Calculated properties

w-AlN, carbon–sulfur complex (C$_\text{N}$–S$_\text{N}$), charge +1, spin 1/2, about Cs symmetry, nucleus: Al with 4 N at 1.88 to 1.90 Å, 4.76 Å from the atom with the most spin, mean of 2 alike by PBEsol on HSE06 geometries (remark: the isotropic part lacks core polarization) → a$_{iso}$(²⁷Al) 3.91 MHz, b(²⁷Al) = (A$_{∥}$ − A$_{iso}$)/2 1.25 MHz
amorphous In-Ga-Zn-O (In:Ga:Zn = 3:1:1), O atom (bonded to 3 In and 1 Ga; 2.65 Å from the defect) at an O vacancy with one H 2.2 Å away (charge -1; as H on metal; the missing O was bonded to 4 In; the metals nearest to the vacant site are In at 1.8 Å, In at 2.0 Å, In at 2.4 Å, In at 2.6 Å and In at 3.7 Å) by HSE06 on r2SCAN geometries (remark: such values missed their lab check; a learned potential made the glass; it may ionize in a larger cell; metals trap two of the electrons, and in HSE06 such forms are almost never as stable as charge +1; the sign means little, as η is near 1) → C_Q (e²qQ/h) of ¹⁷O 2.49 MHz
cubic Y$_{2}$O$_{3}$, cobalt interstitial defect (Co$_\text{i}$) by DD-RSH-CAM → Co–O nearest-neighbour bond length for charge -1 1.84 angstrom, Co–O nearest-neighbour bond length for charge -3 1.94 angstrom
amorphous SiO$_{2}$ surface model (OH coverage = 4.1 nm⁻²), band of the rock of CH3 bonded to C (mixed with the rock of CH3 bonded to N; one mode per cell) at the reacting site after the step (O)2Hf(NEtMe)2* + H2O → (O)2Hf(NEtMe)(OH)* + HNEtMe (earlier: Hf(NEtMe)4 binds at O-H and loses NEtMe as HNEtMe, then the grafted group loses NEtMe as HNEtMe to another O-H), 1.5 nm² cell by rev-vdW-DF2 (remark: such values missed their lab check in r2SCAN+rVV10; one small patch, and a learned potential made the glass; the product may have lower forms) → band position (harmonic approximation) 1067 1/cm
Si3N4 [P31c], α-Si3N4-type structure, in tension along [0001], other stresses relaxed by DFT-r2SCAN (remark: this method missed its lab check) → ideal tensile strength (ITS, first local maximum in true stress) 61.6 GPa, ideal strength to Young's modulus ratio 0.146
Si(111), with one H on each top Si atom, then modified (added HF: 5.2 per nm²), recoil ejection of F from the surface, kick along the outward normal to the F atom, which has 1 F-Si bond to the surface and is outermost, 1.15 nm² cell at 0 K, one trajectory after a recoil of 8.741 eV by r2SCAN molecular dynamics → ΔPE at 5.89 fs 1.47 eV, ΔPE at 12.63 fs 3.28 eV, ΔPE at 20.68 fs 4.63 eV, ΔPE at 29.68 fs 5.52 eV, ΔPE at 41.68 fs 6.19 eV, ΔPE at 55.18 fs 6.49 eV
CH$_{2}$OH(ads) → CH$_{2}$(ads) + OH(ads) on Al-terminated ZrAl3-type ZrAl$_{3}$(110) by RPBE//rev-vdW-DF2 (remark: not checked against measurements) → surface reaction energy ΔE, each adsorbate in its own cell -1.81 eV
amorphous In-Ga-Zn-O (In:Ga:Zn = 2:3:1), O atom (bonded to 1 In and 2 Ga; 3.28 Å from the defect) at an O vacancy holding two H (charge +2; as one H on metal and a hydroxyl; the missing O was bonded to 1 In and 2 Ga; nearest metals Ga at 1.9 Å, In at 1.9 Å, Ga at 3.1 Å, Ga at 3.2 Å and Ga at 3.6 Å) by DFT-r2SCAN (remark: not checked against measurements; a learned potential made the glass; includes a lasting rearrangement of the glass; without the cell's charged background, about 0.2 eV higher per unit of positive charge; with the core hole its sign may differ) → initial-state chemical shift of the O 1s binding energy from its mean in the defect-free film 0.53 eV, defect-induced initial-state shift in the O 1s binding energy of the same atom 0.19 eV
amorphous In-Zn oxide (In:Zn = 1:3), O atom (bonded to 3 In; 2.98 Å from the defect) at interstitial H (charge +1; as a hydroxyl; nearest metals Zn at 2.4 Å, Zn at 2.5 Å, In at 2.6 Å, In at 2.7 Å and In at 2.7 Å) by DFT-r2SCAN (remark: such values missed their lab check; a learned potential made the glass) → C_Q (e²qQ/h) of ¹⁷O 4.67 MHz, η$_{Q}$ 0.47
Si$_{3}$H$_{8}$* → SiH$_{3}$SiH$_{2}$SiH$_{2}$* + H* on the Ni-terminated (100) surface of δ-Ni$_{2}$Si (b < a < c setting) with 5.7 CO/nm² preadsorbed, 1.05 nm² cell by harmonic transition-state theory on optB88-vdW//rev-vdW-DF2 (remark: the same calculation in rev-vdW-DF2 missed its lab check on clean surfaces' barriers; the layer rearranges into a higher form than its reference, and a lower one may exist; it may split as it lands) → decadic logarithm of the forward rate coefficient in s⁻¹ at 200 °C 12.5, decadic logarithm of the forward rate coefficient in s⁻¹ at 300 °C 12.6, decadic logarithm of the forward rate coefficient in s⁻¹ at 400 °C 12.7
4H-SiC [P63mc], Mg on Si's site next to P on C's site, 4H polytype, charge -1, on the C site with 4 Si at 1.89 Å and the Si site with 4 C at 1.88 to 1.89 Å, atom: Si with 3 C at 1.86 to 1.88 Å and 1 P at 2.12 Å, 2.1 Å from the defect by HSE06 ΔSCF on r2SCAN geometries (remark: such values missed their lab check; the frozen core may make Si's shifts 10 to 20% too large) → Si 2p BE shift referenced to the same crystallographic site in the pristine host -0.46 eV, Si 2p BE shift referenced to the mean over Si sites in the pristine host -0.44 eV
rutile SnO$_{2}$ [#136], cobalt-for-tin substitution (Co$_\text{Sn}$), charge 0, spin 1/2, about D2h symmetry, nucleus: Sn with 6 O at 2.04 to 2.11 Å, 3.66 Å from the atom with the most spin, mean of 4 alike by PBEsol on HSE06 geometries (remark: the isotropic part lacks core polarization) → a$_{iso}$(¹¹⁹Sn) 26.1 MHz, anisotropic part (A∥ − a)/2 of the ¹¹⁹Sn hyperfine interaction 0.66 MHz
amorphous In-Ga-Zn-O (In:Ga:Zn = 4:1:1), O atom (bonded to 2 In and 1 Ga; 3.20 Å from the defect) at interstitial H (charge -1; as a hydroxyl; nearest metals Ga at 2.4 Å, In at 2.7 Å, In at 2.7 Å, In at 2.9 Å and In at 3.1 Å) by LAK on r2SCAN geometries (remark: such values missed their lab check; a learned potential made the glass; metals trap two of the electrons, and in HSE06 such forms are almost never as stable as charge +1; includes a lasting rearrangement of the glass) → C_Q (e²qQ/h) of ¹⁷O 4.88 MHz
MgZnO2 [Pmc21], Sn on Zn's site, an ordered alloy by DFT-HSE06 (remark: a further charge may be stable) → most positive thermodynamically stable charge state 2 e, lowest thermodynamically stable charge state 0.00 e
baddeleyite-type HfO$_{2}$, silicon–tantalum complex (Si$_\text{Hf}$–Ta$_\text{Hf}$), charge +1, atom: O with 1 Si at 1.70 Å and 3 Hf at 2.37 to 2.79 Å, 1.7 Å from the defect by DFT-r2SCAN → O Bader charge q (ground state) -1.51 e, change in O Bader charge relative to the perfect crystal -0.16 e
BAs (F-43m) with O on 1.56% of the As sites (5.7×10²⁰ cm⁻³), periodic array of neutral dopants, at the undoped r2SCAN lattice, site symmetry mm2, no spin-orbit coupling by DFT-r2SCAN (remark: not checked against measurements; another form is close in energy, and other methods may prefer it) → theoretical Ē_IB,maj − E$_{VBM}$ of the lowest in-gap impurity band 0.13 eV, theoretical bottom of the lowest-lying majority-spin impurity band within the bandgap, relative to the VBM 0.04 eV, theoretical upper edge of the lowest majority-spin in-gap impurity band above the VBM 0.22 eV, degree of filling of the lowest majority-spin impurity band in the forbidden gap 100 %, O site-projected fraction of the lowest majority-channel impurity band in the gap 5 %, oxygen-neighbour weight of the lowest majority-spin impurity band in the gap 42 %
θ-Al2O3 [C2/m], Ga on Al's site next to a vacancy of O, charge +1, spin 1/2, on the Al site with 4 O at a mean 1.77 Å and the O site with 3 Al at a mean 1.83 Å, about Cs symmetry, nucleus: O with 4 Al at 1.85 to 2.00 Å, 4.05 Å from the atom with the most spin by DFT-HSE06 (remark: this charge is never the stable one) → isotropic hyperfine interaction with the oxygen-17 nucleus -12.9 MHz, uniaxial hyperfine constant b of the oxygen-17 nucleus (A∥ = a + 2b) -2.34 MHz, Voronoi spin population of the atom 0.018 electrons, site-projected net spin of s character (PAW sphere) 0.002 electrons, spin-up minus spin-down p occupation in the atom's PAW sphere 0.010 electrons
the aqueous cleavage of the In-P bond of In(OH)2(H2O)-PH2 (a cluster model of InP) by acid hydrolysis with H3O⁺, 3 further explicit waters, etchant at 1 mol/L, hydrolysis by DLPNO-CCSD(T)/CBS//B3LYP-D4 plus ωB97M-V/SMD solvation (remark: this method missed its lab check; the metal has fewer neighbors than in many solids, so may react far more easily than its film; the metal may hold too few waters; ωB97M-V's barriers on metals are below measured ones) → largest free energy barrier at 25 °C measured from the reactants or any preceding minimum 90.6 kJ/mol, log₁₀(k$_{TST}$/s⁻¹) per bond (25 °C, [etchant] = 1 M) -3.1
the reaction HCOOH* → CHOH* + O* on Rh(111) precovered with 1.3 (Cp) per nm², 1.57 nm² cell by RPBE//rev-vdW-DF2 (remark: the clean surface's cell may differ in width) → change in transition-state energy from the clean surface, with both energies relative to the gas 0.01 eV
amorphous Ga-Zn oxide (Ga:Zn = 1:1), Ga atom (bonded to 4 O at 1.82 to 1.90 Å) (the lower in coupling of 2 such), defect-free, quenched sample 6 by r2SCAN with semicore states (remark: such values missed their lab check; a learned potential made the glass) → C_Q(⁷¹Ga) -14.9 MHz
clean anatase-TiO$_{2}$(101) slab, N atom (bonded to N and O) of intact adsorbed N2O, coverage 0.86 per nm² by HSE06 ΔSCF on r2SCAN+rVV10 geometries (remark: less sure, as electrons probably drifted into a level that the hole pulls down) → N 1s core-level binding energy (CLBE, from the surface's pre-adsorption vacuum level, aligned to one measured peak) 411.78 eV
gas-phase abstraction by H from Cu(N,N'-dimethylacetamidinate), giving Cu(CH$_{3}$NC(CH$_{3}$)NCH$_{2}$) + H$_{2}$, Me-amd: N,N'-dimethylacetamidinate by transition-state theory with Eckart tunneling on ωB97M-V//ωB97X-D3(BJ) (remark: not checked against measurements; in ωB97M-V at 300 °C it's limited by collisions, so only an upper bound; overstated, as the saddle lies below the reactants) → common logarithm of the high-pressure limiting rate coefficient in cm³ molecule⁻¹ s⁻¹ at 100 °C -8.7, common logarithm of the high-pressure limiting rate coefficient in cm³ molecule⁻¹ s⁻¹ at 200 °C -8.6, common logarithm of the high-pressure limiting rate coefficient in cm³ molecule⁻¹ s⁻¹ at 300 °C -8.6, common logarithm of the high-pressure limiting rate coefficient in cm³ molecule⁻¹ s⁻¹ at 400 °C -8.5
third intermediate in the aqueous cleavage of the Ge-O bond of Ge(OH)3-OH by H2O2 (keeping its O-O bond), 3 further explicit waters, etchant at 1 mol/L, associative path; at this point: adduct by B3LYP-D4/C-PCM → germanium–oxygen separation along the bond to the leaving group 2.043 angstrom
the aqueous equilibrium [Ce(H2O)8]³⁺ + CHO2⁻ ⇌ [Ce(CHO2)(H2O)7]²⁺ + H2O, ligand, in any protonation state: formate by PBE0-D3(BJ)/SMD//B3LYP-D4 with 12 explicit outer waters (remark: the same calculation in ωB97M-V/SMD missed its lab check; the method's mean absolute error on like measurements is 3.3 log units) → log10 of the association constant at 25 °C 2.1